Calculated properties

a-Ta2O5 with a surface OH coverage of 4.7 per nm², HfCl4 adsorbed on a full inhibitor layer of trimethoxy(propyl)silane (bound by Si(nPr)(OMe)3 + H* → SiC5H13O2* + CH4O; 1.6 per nm²), lateral cell area 1.27 nm², under 10 Pa of gas / transition-state theory on ωB97M-V//r2SCAN+rVV10 (remark: not checked against measurements; one patch of a glass that a learned potential made; the slab has a lower form; with estimated vibrations) / log10 of the equilibrium fractional coverage by the intact molecule, ignoring reactions (250 °C): 0.0
bare TiN(100), bis(ethylcyclopentadienyl)ruthenium adsorbed on a full inhibitor layer of HCOOH (bound by HCOOH → CHO2* + ½ H2; 5.6 per nm²), 1.78 nm² cell, gas at 10 Pa / transition-state theory on optB88-vdW//r2SCAN+rVV10 (remark: not checked against measurements; with estimated vibrations) / log10 of the equilibrium fractional coverage by the intact molecule, ignoring reactions (250 °C): -5.5
a-SiO2 with a surface OH coverage of 4.1 per nm², Mo(CO)6 adsorbed on a full inhibitor layer of pivalic acid (bound by tBuCOOH + OH* → C5H9O2* + H2O; 2.8 per nm²), lateral cell area 1.45 nm², under 10 Pa of gas / transition-state theory on optB88-vdW//r2SCAN+rVV10 (remark: not checked against measurements; one patch of a glass that a learned potential made; the slab has a lower form; with estimated vibrations) / log10 of the equilibrium fractional coverage by the intact molecule, ignoring reactions (250 °C): -6.2
clean W(110), bis(ethylcyclopentadienyl)ruthenium adsorbed on a full inhibitor layer of (dimethylamino)trimethylsilane (bound by SiMe3(NMe2) → SiC5H14N* + ½ H2; 2.0 per nm²), less one molecule per cell,, lateral cell area 1.48 nm², under 10 Pa of gas / transition-state theory on r2SCAN+rVV10 (remark: not checked against measurements; with estimated vibrations) / log10 of the equilibrium fractional coverage by the intact molecule, ignoring reactions (250 °C): 0.0
clean Ru(0001), tetrakis(dimethylamido)titanium adsorbed on a full inhibitor layer of acetylacetone (enol) (bound by Hacac → C5H7O2* + ½ H2; 2.5 per nm²), less one molecule per cell,, lateral cell area 1.57 nm², under 10 Pa of gas / transition-state theory on optB88-vdW//r2SCAN+rVV10 (remark: not checked against measurements; with estimated vibrations) / log10 of the equilibrium fractional coverage by the intact molecule, ignoring reactions (250 °C): -5.5
clean Mo(110), bis(ethylbenzene)molybdenum adsorbed on a full inhibitor layer of 3-hexyne (bound by hexyne → C6H9* + ½ H2; 3.3 per nm²), less one molecule per cell,, lateral cell area 1.54 nm², under 10 Pa of gas / transition-state theory on rev-vdW-DF2//r2SCAN+rVV10 (remark: not checked against measurements; a structure isn't fully relaxed; with estimated vibrations) / log10 of the equilibrium fractional coverage by the intact molecule, ignoring reactions (250 °C): -8.2
amorphous TiO2 with 4.1 OH per nm², H2 adsorbed on a full inhibitor layer of acetylacetone (enol) (bound by Hacac + OH* → C5H7O2* + H2O; 2.0 per nm²), 1.46 nm² cell, gas at 10 Pa / transition-state theory on ωB97M-V//r2SCAN+rVV10 (remark: r2SCAN+rVV10 missed its lab check on layers' densities and losses; one patch of a glass that a learned potential made) / log10 of the equilibrium fractional coverage by the intact molecule, ignoring reactions (250 °C): -7.5
amorphous Si2N2O with 1.7 NH2, 3.4 OH and 3.4 NH per nm², PCl3 adsorbed, 1.18 nm² cell, gas at 10 Pa / transition-state theory on HSE06-D3(BJ)//r2SCAN+rVV10 (remark: not checked against measurements; one patch of a glass that a learned potential made; the slab has a lower form) / log10 of the equilibrium fractional coverage by the intact molecule, ignoring reactions (250 °C): -6.7
AlN(0001) with 3/4 ML NH2 and 1/4 ML NH3 on the top-layer Al atoms, tricarbonyl(1,3-cyclohexadiene)ruthenium adsorbed, lateral cell area 1.00 nm², under 10 Pa of gas / transition-state theory on optB88-vdW//r2SCAN+rVV10 (remark: not checked against measurements; the polar slab has an unscreened field) / log10 of the equilibrium fractional coverage by the intact molecule, ignoring reactions (250 °C): -7.7
a-Si3N4 slab terminated by NH2 (4.3 nm⁻²) and NH (4.3 nm⁻²), tetrakis(dimethylamido)hafnium adsorbed on a full inhibitor layer of acetylacetone (enol) (bound by Hacac + NH2* → C5H7O2* + NH3; 3.4 per nm²), lateral cell area 1.16 nm², under 10 Pa of gas / transition-state theory on r2SCAN+rVV10 (remark: not checked against measurements; one patch of a glass that a learned potential made; the slab has a lower form; with estimated vibrations) / log10 of the equilibrium fractional coverage by the intact molecule, ignoring reactions (250 °C): -10.1
a-HfO2 with a surface OH coverage of 6.7 per nm², bis(2,4-dimethylpentadienyl)ruthenium adsorbed, lateral cell area 1.19 nm², under 10 Pa of gas / transition-state theory on ωB97M-V//r2SCAN+rVV10 (remark: not checked against measurements; one patch of a glass that a learned potential made) / log10 of the equilibrium fractional coverage by the intact molecule, ignoring reactions (250 °C): -0.1
a-Al2O3 with a surface OH coverage of 7.2 per nm², tetrakis(dimethylamido)hafnium adsorbed on a full inhibitor layer of bis(dimethylamino)dimethylsilane (bound by SiMe2(NMe2)2 + H* → SiC4H12N* + C2H7N; 1.8 per nm²), lateral cell area 1.11 nm², under 10 Pa of gas / transition-state theory on r2SCAN+rVV10 (remark: not checked against measurements; one patch of a glass that a learned potential made; the slab has a lower form; with estimated vibrations) / log10 of the equilibrium fractional coverage by the intact molecule, ignoring reactions (250 °C): -9.9